Simulation summary

Calculations on B2 TlCl(100) grown on orthorhombic GeS(001) with r2SCAN+rVV10 with HSE06 band edges yield a barrier height for holes going from TlCl to GeS of -0.391 eV and a barrier height for electrons going from GeS to TlCl of 0.186 eV.
Calculations on F-43m CuI(110) on Pm-3m BaSnO3(110) with r2SCAN+rVV10 yield a work of separation (WoS) of 0.916 J m-2, a minimum atom–atom distance between film and substrate of 1.94 angstrom and an interface dipole potential of 0.201 eV.
Calculations on the cubic SrMg(100)/wurtzite-stannite Cu2CdSiS4(010) interface with r2SCAN+rVV10 yield a minimum atom–atom distance between film and substrate of 2.63 angstrom and an interface dipole potential of -1.16 eV.
Calculations on the monoclinic Sr2Ru3O10(100)/hexagonal Mg(0001) interface with r2SCAN+rVV10 yield a work of separation (WoS) of 4.39 J m-2, a minimum atom–atom distance between film and substrate of 1.88 angstrom and a work function difference (Sr2Ru3O10 minus Mg) of 0.230 eV.